We ran RPBE ΔSCF on r2SCAN+rVV10 geometries on a surface Ti atom (bonded to 5 N, and to F of the adsorbate; 0.2 Å above the adsorbate-free surface's top heavy atom; one of 3 alike) beside reacted SF4 (split into FS (on Ti) and 3 × F (on Ti)) on bare, unpassivated (100) TiN (surface coverage 0.86 nm⁻²) (remark: its lab check passed, but had no case like this; other products may be lower) and found that its binding energy offset of the titanium 2p3/2 photoemission peak from the substrate's own peak is 0.89 eV.